W in Im-3m, S<sub>i</sub> migration, S in 6-fold W coordination at the rate-determining saddle point for three-dimensional diffusion; r²SCAN; d<sub>min</sub>(S-W): 2.12 angstrom; distance between the S atom and the closest W site of the perfect lattice: 1.65 angstrom; S jump distance: 0.76 angstrom
uncovered TiN(100) compared with amorphous Al<sub>2</sub>O<sub>3</sub> having an OH density of 7.2 nm⁻², initial uptake of bis(ethylbenzene)molybdenum after the inhibitor acetic acid (100 Pa; a layer with a one-molecule gap in each cell wherever it stays), under 10 Pa of precursor; transition-state theory on rev-vdW-DF2//r²SCAN+rVV10 (no better than guessing on published processes) (remark: this method missed its lab check on sticking probabilities; first steps on ideal surfaces, not a film's selectivity; one patch of a glass that a learned potential made; the slab has a lower form; this approach missed its lab check on selectivity; uptake on Al2O3 is rough; uptake on TiN(100) is rough); decades of uptake selectivity, TiN(100) over Al<sub>2</sub>O<sub>3</sub>, at 150 °C: -12.8; decades of uptake selectivity, TiN(100) over Al<sub>2</sub>O<sub>3</sub>, at 250 °C: -10.5; decades of uptake selectivity, TiN(100) over Al<sub>2</sub>O<sub>3</sub>, at 350 °C: -8.9